{"compound": "Ag2InBS4", "space_group": "I-4", "system": "ε_biax = +3% in the (001) plane, all other strains zero", "method": "r2SCAN meta-GGA", "mean nearest-neighbour (NN) spacing [Å]": 2.204, "min. S–1NN distance [Å]": 1.965, "longest S bond length in the first coordination shell [Å]": 1.965}
{"compound": "Ag2YBiTe4", "space_group": "P2/m", "system": "lattice fixed to that of Na2YBiTe4", "method": "r2SCAN meta-GGA", "mean nearest-neighbour (NN) spacing [Å]": 3.170, "mean bond length between the Ag site and its 6 nearest neighbours [Å]": 3.192}